{"formula": "Cu6NaKS4", "sg": "No. 166", "xc": "r²SCAN+rVV10", "static permittivity": 9}
{"formula": "Zn3Hg2S5", "sg": "No. 44", "xc": "r²SCANh", "static permittivity": 12}
{"formula": "YTlO3", "sg": "No. 73", "xc": "r2SCAN meta-GGA", "static permittivity": 16}
{"formula": "Ta2Sc2SrBa3O12", "sg": "No. 224", "xc": "r2SCAN meta-GGA", "static permittivity": 48}
{"formula": "LuB3O6", "sg": "No. 9", "xc": "r2SCAN meta-GGA", "static permittivity": 7}
{"formula": "HfP2O7", "sg": "No. 4", "xc": "r2SCAN meta-GGA", "static permittivity": 7}
{"formula": "LiZn2Ga5P8H4", "sg": "I-4m2", "xc": "r²SCANh", "static permittivity": 10}
{"formula": "KHI2", "sg": "Pnnm", "xc": "r²SCANh", "static permittivity": 10}
{"formula": "HfLu4O8", "sg": "No. 36", "xc": "PBE0", "static permittivity": 10}
{"formula": "Bi4As4O11S", "sg": "No. 1", "xc": "r²SCAN+D4", "static permittivity": 18}
{"formula": "Sn5InIr4TiSc4Li5", "sg": "No. 82", "xc": "r²SCANh", "static permittivity": 29}
{"formula": "SrCN2", "sg": "I4/mcm", "xc": "r²SCANh", "static permittivity": 10}
{"formula": "TiZr4Hf3O16", "sg": "No. 119", "xc": "r2SCAN meta-GGA", "static permittivity": 34}
{"formula": "Gd2Si3O9", "sg": "P63/mcm", "xc": "r²SCAN, with HSE06's ε∞", "static permittivity": 8}
{"formula": "Na3PO4", "sg": "No. 31", "xc": "r2SCAN meta-GGA", "static permittivity": 4}
{"formula": "FeB2O4", "sg": "No. 82", "xc": "r²SCAN+U, with HSE06's ε∞", "static permittivity": 12}
{"formula": "Zn2NF", "sg": "No. 33", "xc": "r2SCAN meta-GGA", "static permittivity": 8}
{"formula": "CuBF5", "sg": "No. 85", "xc": "r²SCAN+U+rVV10, with HSE06's ε∞", "static permittivity": 5}
{"formula": "Sr(ClO3)2", "sg": "P21", "xc": "r2SCAN meta-GGA", "static permittivity": 6}
{"formula": "Na3CaFe2P3O12", "sg": "No. 12", "xc": "r²SCAN+U, with HSE06's ε∞", "static permittivity": 13}
{"formula": "Hf3SiO8", "sg": "No. 121", "xc": "r2SCAN meta-GGA", "static permittivity": 20}
{"formula": "RbTiO10N3", "sg": "No. 4", "xc": "r²SCAN+rVV10", "static permittivity": 6}
{"formula": "Ti3Zn2O8", "sg": "No. 159", "xc": "r²SCANh", "static permittivity": 32}
{"formula": "TaOBr3", "sg": "No. 84", "xc": "r2SCAN meta-GGA", "static permittivity": 24}
{"formula": "NaBa4Al2B8O18Cl3", "sg": "P42nm", "xc": "r2SCAN meta-GGA", "static permittivity": 8}
{"formula": "Lu2LiKO4", "sg": "No. 160", "xc": "HSE06 hybrid DFT", "static permittivity": 16}
{"formula": "Sc6Si10O29", "sg": "No. 5", "xc": "r2SCAN meta-GGA", "static permittivity": 9}
{"formula": "CuNaSiS3", "sg": "No. 9", "xc": "r2SCAN meta-GGA", "static permittivity": 8}
{"formula": "Ta3Li3OS2F12", "sg": "No. 9", "xc": "r²SCANh", "static permittivity": 6}
{"formula": "InTlSe2", "sg": "No. 227", "xc": "r2SCAN meta-GGA", "static permittivity": 36}
{"formula": "WSc2O6", "sg": "No. 150", "xc": "r²SCANh", "static permittivity": 26}
{"formula": "TiZr2O6", "sg": "No. 136", "xc": "HSE06 hybrid DFT", "static permittivity": 72}